Formula & Symmetry & System & Theory & Theoretical bandgap [eV] & lab value \\
\hline
orthorhombic ordered AlP$_{0.8}$As$_{0.2}$ & Imm2, no. 44 & (100) surface plane, 7.8 Å film & SCAN & 1.73 & - \\
tetragonal Nb$_2$LaKO$_6$ & P4/mmm, no. 123 & - & PBEsol & 0.00 & - \\
PbSnO2 & I-4m2 & sheet, 2 layers & HSE06 & 2.06 & - \\
rhombohedral ScKO$_2$ & R$\bar{3}$m, no. 166 & (11$\bar{2}$0) surface plane, 9.6 Å film & HSE06 & 3.69 & - \\
hexagonal ordered TaAs$_{0.5}$P$_{0.5}$ & P$\bar{6}$m2, no. 187 & - & AM05 & 0.00 & - \\
tetragonal ordered Mg$_{0.5}$Cd$_{0.5}$O & P4/mmm, no. 123 & - & HSE06@PBE & 1.83 & - \\
orthorhombic Al$_2$GaIn$_2$N$_5$ & Imm2, no. 44 & - & AM05 & 1.05 & - \\
diamond cubic Si & - & (111) surface plane, 18.9 Å film, hydrogen-capped & HSE06 & 1.49 & bulk Si (Fd-3m): band gap 1.11 eV (300 K) \\